First-principles data

Calculations on RbAtF (I4/mmm) with r2SCAN shifted to the HSE06 gap+SOC yield an ordinary-ray index of refraction at a wavelength of 589 nm of 1.79 and a refractive index at 589 nm for light polarized along c of 2.81.
With r2SCAN+rVV10 shifted to the HSE06 gap, we obtain for Tl₂OsBr₂Cl₄ (C2/m, no. 12) a 589 nm refractive index along an indicatrix axis inclined at 19° to a of 2.29, a refractive index (589 nm, 29° from c) of 2.41 and a RI at 589 nm (along b) of 2.44.
With r2SCAN shifted to the HSE06 gap, we obtain for Na₃PaS₄ (P2/c, no. 13) a 589 nm refractive index along an indicatrix axis inclined at 3° to a of 2.28, a RI at 589 nm (along b) of 2.39 and a refractive index at 589 nm nearly normal to the ab plane of 2.44.
Calculations on Sc₃VO₆ (R3̄, no. 148) with r2SCAN+U shifted to the HSE06 gap yield an ordinary-ray index of refraction at a wavelength of 589 nm of 2.06 and a refractive index at 589 nm for light polarized along c of 2.05.
With r2SCAN shifted to the HSE06 gap, we obtain for Ca₂LuSbO₆ (C2/m, no. 12) a RI at 589 nm (along b) of 1.90, a refractive index n for 589 nm light polarised nearly normal to the b–c plane of 1.90 and a refractive index (589 nm, 3° from c) of 1.92.
Calculations on C₇H₉N₃O₂ (P1̄, no. 2) with r2SCAN+rVV10 shifted to the HSE06 gap yield a refractive index (589 nm, 35° from c) of 1.48, a refractive index at 589 nm in a direction 31° from the b axis of 1.81 and a 589 nm refractive index along an indicatrix axis inclined at 43° to a of 2.36.
Calculations on CsBa₂IO₆ (R3̄, no. 148) with r2SCAN shifted to the HSE06 gap yield an ordinary-ray index of refraction at a wavelength of 589 nm of 1.84 and a refractive index at 589 nm for light polarized along c of 1.83.
Calculations on C₆H₄N₂S₄ (P2₁/c, no. 14) with r2SCAN+rVV10 shifted to the HSE06 gap yield a 589 nm refractive index along an indicatrix axis inclined at 22° to a of 1.69, a refractive index (589 nm, 33° from c) of 2.36 and a RI at 589 nm (along b) of 2.56.
With r2SCAN shifted to the HSE06 gap, we obtain for K3WN3 (Cmcm) an index of refraction along a at a wavelength of 589 nm of 2.25, a RI at 589 nm (along b) of 2.16 and a refractive index at 589 nm for light polarized along c of 2.42.
Calculations on NaCl3 (Pnma) with r2SCAN shifted to the HSE06 gap yield an index of refraction along a at a wavelength of 589 nm of 2.46, a RI at 589 nm (along b) of 1.60 and a refractive index at 589 nm for light polarized along c of 2.11.
With r2SCAN+rVV10 shifted to the HSE06 gap, we obtain for C₁₂H₁₂CdCl₂N₄ (P1̄, no. 2) a refractive index n for 589 nm light polarised nearly normal to the b–c plane of 1.62, a refractive index at 589 nm in a direction 20° from the b axis of 1.90 and a refractive index (589 nm, 22° from c) of 1.99.
Calculations on YCmS₃ (Cmcm, no. 63) with r2SCAN shifted to the HSE06 gap yield an index of refraction along a at a wavelength of 589 nm of 2.86, a RI at 589 nm (along b) of 2.77 and a refractive index at 589 nm for light polarized along c of 2.72.
With r2SCAN+rVV10 shifted to the HSE06 gap, we obtain for CsPbSeF (R3̄m, no. 166) an ordinary-ray index of refraction at a wavelength of 589 nm of 2.92 and a refractive index at 589 nm for light polarized along c of 2.24.
Calculations on K₄MgU₃N₈ (R3̄m, no. 166) with r2SCAN shifted to the HSE06 gap yield an ordinary-ray index of refraction at a wavelength of 589 nm of 2.74 and a refractive index at 589 nm for light polarized along c of 2.20.
With r2SCAN shifted to the HSE06 gap, we obtain for Li₂CaHgCl₆ (R3, no. 146) an ordinary-ray index of refraction at a wavelength of 589 nm of 1.85 and a refractive index at 589 nm for light polarized along c of 1.83.
Calculations on NaTm(CO₃)₂ (C2/c, no. 15) with r2SCAN shifted to the HSE06 gap yield a 589 nm refractive index along an indicatrix axis inclined at 36° to a of 1.53, a refractive index (589 nm, 52° from c) of 1.68 and a RI at 589 nm (along b) of 1.72.
With r2SCAN shifted to the HSE06 gap, we obtain for Cs₃NaPu₂O₉ (P3̄m1, no. 164) an ordinary-ray index of refraction at a wavelength of 589 nm of 2.38 and a refractive index at 589 nm for light polarized along c of 2.37.
Calculations on Ba₃Fe₂WO₉ (P3̄m1, no. 164) with r2SCAN+U shifted to the HSE06 gap yield an ordinary-ray index of refraction at a wavelength of 589 nm of 2.30 and a refractive index at 589 nm for light polarized along c of 2.27.
Calculations on MgNi₂(PO₄)₂ (C2/c, no. 15) with r2SCAN+U shifted to the HSE06 gap yield a refractive index n for 589 nm light polarised nearly normal to the b–c plane of 1.72, a refractive index at 589 nm in a direction 3° from the b axis of 1.73 and a refractive index (589 nm, 6° from c) of 1.73.
Calculations on Bi3SbS6 (P21/m) with r2SCAN shifted to the HSE06 gap+SOC yield a refractive index at 589 nm for light polarized along c of 4.07, a refractive index n at 589 nm for polarisation normal to (100) of 4.46 and a RI at 589 nm (along b) of 4.66.
With r2SCAN+rVV10 shifted to the HSE06 gap, we obtain for C₂₂H₃₈O₆ (P1, no. 1) a refractive index at 589 nm in a direction 30° from the b axis of 1.58, a 589 nm refractive index along an indicatrix axis inclined at 49° to a of 1.60 and a refractive index (589 nm, 32° from c) of 1.67.
Calculations on BiCrO₃ (P2₁/c, no. 14) with r2SCAN+U shifted to the HSE06 gap yield a refractive index (589 nm, 36° from c) of 2.51, a RI at 589 nm (along b) of 2.55 and a 589 nm refractive index along an indicatrix axis inclined at 50° to a of 2.59.
With r2SCAN shifted to the HSE06 gap, we obtain for YAuSe₂ (Ama2, no. 40) an index of refraction along a at a wavelength of 589 nm of 4.44, a RI at 589 nm (along b) of 4.03 and a refractive index at 589 nm for light polarized along c of 3.47.
Calculations on Cs₃VO₂S₂ (Imm2, no. 44) with r2SCAN+rVV10 shifted to the HSE06 gap yield an index of refraction along a at a wavelength of 589 nm of 1.89, a RI at 589 nm (along b) of 2.07 and a refractive index at 589 nm for light polarized along c of 1.96.